(001)-oriented orthorhombic Mo6Ta5Zr surface (Immm), d_slab = 20.4 Å / r2SCAN meta-GGA / electronic DOS in a window of about ±0.2 eV centered on the Fermi energy: 0.854 states/eV per atom
Hf2GaC (R-3m) / r²SCAN+SOC / electronic DOS in a window of about ±0.2 eV centered on the Fermi energy: 0.262 states/eV per atom / Fermi velocity averaged over the Fermi surface: 6.681 10⁵ m/s
tetragonal Pt8Mo (I4/mmm) / SCAN+rVV10 / electronic DOS in a window of about ±0.2 eV centered on the Fermi energy: 0.942 states/eV per atom
(110)-oriented tetragonal Nb3Ta2Zr surface (P4/mmm), d_slab = 4.7 Å / DFT (PBEsol) (remark: doubtful) / electronic DOS in a window of about ±0.2 eV centered on the Fermi energy: 1.331 states/eV per atom
(010)-oriented monoclinic CoZr2Si2 surface (C2/m), d_slab = 7.7 Å / HSE06 hybrid DFT / electronic DOS in a window of about ±0.2 eV centered on the Fermi energy: 0.498 states/eV per atom
rhombohedral Cu3Ni3Ti2 (R32) / HSE06 hybrid DFT / electronic DOS in a window of about ±0.2 eV centered on the Fermi energy: 0.323 states/eV per atom
Y2PtAl (P4/mmm), (110) surface, 5.0 Å film / HSE06 hybrid DFT / electronic DOS in a window of about ±0.2 eV centered on the Fermi energy: 0.944 states/eV per atom
(11-20)-oriented hexagonal CuNiSr2P2 surface (P-6m2), d_slab = 9.9 Å / AM05 / electronic DOS in a window of about ±0.2 eV centered on the Fermi energy: 0.524 states/eV per atom
hexagonal NiPtY (P-62m) / TM / electronic DOS in a window of about ±0.2 eV centered on the Fermi energy: 0.565 states/eV per atom
(11-20)-oriented hexagonal PbZr2C surface (P6_3/mmc), d_slab = 8.4 Å / vdW-DF3-opt1 / electronic DOS in a window of about ±0.2 eV centered on the Fermi energy: 0.535 states/eV per atom
(0001)-oriented hexagonal Ru3Cr surface (P6_3/mmc), d_slab = 4.2 Å / DFT (PBEsol) / electronic DOS in a window of about ±0.2 eV centered on the Fermi energy: 1.147 states/eV per atom
(10-10)-oriented hexagonal Sn3AuCa3Ge2 surface (P-62m), d_slab = 6.5 Å / r2SCAN meta-GGA / electronic DOS in a window of about ±0.2 eV centered on the Fermi energy: 0.261 states/eV per atom
hexagonal Sc2GeN (P6_3/mmc) / r²SCAN+rVV10 / electronic DOS in a window of about ±0.2 eV centered on the Fermi energy: 0.274 states/eV per atom
(100)-oriented monoclinic SnZn2Au8 surface (C2/m), d_slab = 21.2 Å / HSE06 hybrid DFT / electronic DOS in a window of about ±0.2 eV centered on the Fermi energy: 0.230 states/eV per atom
(110)-oriented tetragonal GaFeMn surface (I4mm), d_slab = 7.3 Å / r2SCAN meta-GGA / electronic DOS in a window of about ±0.2 eV centered on the Fermi energy: 0.417 states/eV per atom / degree of spin polarisation around EF: -13.91 % / highest spin moment of any atom: 4.139 Bohr magnetons
CuNi, thin (001)-oriented layer, thickness of about 12 Å, with substitution of the outermost Cu by Ru / mBEEF / electronic DOS in a window of about ±0.2 eV centered on the Fermi energy: 0.716 states/eV per atom / degree of spin polarisation around EF: -55.19 % / highest spin moment of any atom: 1.882 Bohr magnetons
(101)-oriented tetragonal Sn4AuIr surface (P4/mmm), d_slab = 7.5 Å / r2SCAN meta-GGA / electronic DOS in a window of about ±0.2 eV centered on the Fermi energy: 0.392 states/eV per atom
(010)-oriented monoclinic Sn2PtLa2 surface (C2/m), d_slab = 9.3 Å / r²SCAN+rVV10 / electronic DOS in a window of about ±0.2 eV centered on the Fermi energy: 0.841 states/eV per atom
(100)-oriented monoclinic Ga9Ag2Mg3 surface (C2/m), d_slab = 12.0 Å / DFT (PBEsol) (remark: doubtful) / electronic DOS in a window of about ±0.2 eV centered on the Fermi energy: 0.346 states/eV per atom
(010)-oriented monoclinic Au5Sc surface (C2/m), d_slab = 4.1 Å / r2SCAN meta-GGA / electronic DOS in a window of about ±0.2 eV centered on the Fermi energy: 0.494 states/eV per atom
HfAgGe2 (P4/nmm), (101) surface, 10.7 Å film / HISS / electronic DOS in a window of about ±0.2 eV centered on the Fermi energy: 0.452 states/eV per atom
(100)-oriented orthorhombic VNbC surface (Pnma), d_slab = 15.7 Å / BLYP / electronic DOS in a window of about ±0.2 eV centered on the Fermi energy: 0.660 states/eV per atom
(110)-oriented tetragonal Fe2VNb surface (P4/mmm), d_slab = 7.9 Å / r2SCAN meta-GGA (remark: doubtful) / electronic DOS in a window of about ±0.2 eV centered on the Fermi energy: 0.913 states/eV per atom / degree of spin polarisation around EF: -28.08 % / highest spin moment of any atom: 2.282 Bohr magnetons
(010)-oriented orthorhombic Fe5Si surface (Cmmm), d_slab = 17.7 Å / HSE06 hybrid DFT / electronic DOS in a window of about ±0.2 eV centered on the Fermi energy: 0.342 states/eV per atom / degree of spin polarisation around EF: -35.20 % / highest spin moment of any atom: 3.110 Bohr magnetons
(010)-oriented orthorhombic Ni2Ti4P3 surface (Amm2), d_slab = 10.7 Å / r²SCAN+rVV10 / electronic DOS in a window of about ±0.2 eV centered on the Fermi energy: 0.646 states/eV per atom
YAgAl (P-62m) / r²SCAN+SOC / electronic DOS in a window of about ±0.2 eV centered on the Fermi energy: 0.568 states/eV per atom
Pd4Au5, (001) film, about 12 Å thick ({100} on the underlying cubic axes), with Ag for the outermost Au / HSE12 / electronic DOS in a window of about ±0.2 eV centered on the Fermi energy: 0.256 states/eV per atom
tetragonal CuNiZrSi2 (I-4m2) / DFT-LDA / electronic DOS in a window of about ±0.2 eV centered on the Fermi energy: 0.277 states/eV per atom
Cr6Ta7, thin (10-11)-oriented layer, thickness of about 8 Å, with substitution of the outermost Cr by W / DFT (PBEsol) / electronic DOS in a window of about ±0.2 eV centered on the Fermi energy: 1.130 states/eV per atom
(100)-oriented tetragonal Pt2MnZr surface (I-4m2), d_slab = 5.9 Å / r2SCAN meta-GGA / electronic DOS in a window of about ±0.2 eV centered on the Fermi energy: 0.793 states/eV per atom / degree of spin polarisation around EF: -11.18 % / highest spin moment of any atom: 4.084 Bohr magnetons
(110)-oriented cubic GaAu2Zr surface (Fm-3m), d_slab = 4.6 Å / HSE06 hybrid DFT / electronic DOS in a window of about ±0.2 eV centered on the Fermi energy: 0.565 states/eV per atom
Ta6W5Mo (Immm), (010) surface, 13.6 Å film / DFT (PBEsol) / electronic DOS in a window of about ±0.2 eV centered on the Fermi energy: 0.785 states/eV per atom